DFT results

formula  theory  remark  log10 of an upper bound on the high-pressure rate constant in s⁻¹ at 200 °C  log10 of an upper bound on the high-pressure rate constant in s⁻¹ at 300 °C  log10 of an upper bound on the high-pressure rate constant in s⁻¹ at 400 °C
the gas-phase reaction LaMeCl2 → LaCl2 + Me  a collision-limit estimate on r2SCAN-D4//PBE0-D3(BJ)  not checked against measurements  -11.5  -6.6  -3.1